crystal & system & functional & remark & result \\
\hline
amorphous SiO2 with a methylated surface, used as a model of SiOCH, having 2.8 Si-CH3 and 1.4 OH per square nanometer & reaction iPrOH → OiPr* + H* (by O-H scission, opening one of the surface's Si-O bonds; iPrOH = isopropanol), A = 1.45 nm² per cell & HSE06-D3(BJ)//r2SCAN+rVV10 & r2SCAN+rVV10 missed its lab check on barriers; one patch of a glass that a learned potential made; the slab may have a lower form & activation barrier (from the adsorbed state) 1.53 eV; transition-state energy (relative to the separated reactants) 0.68 eV \\
Si(110) surface covered with adsorbed chlorine & reaction SiH2(g) + Cl* → SiH2Cl* (insertion in a surface bond) at a surface Si atom, A = 1.25 nm² per surface cell & RPBE//r2SCAN+rVV10 & not checked against measurements; includes the strain of a crowded layer & activation barrier (from the adsorbed state) 0.65 eV; reverse barrier 2.70 eV \\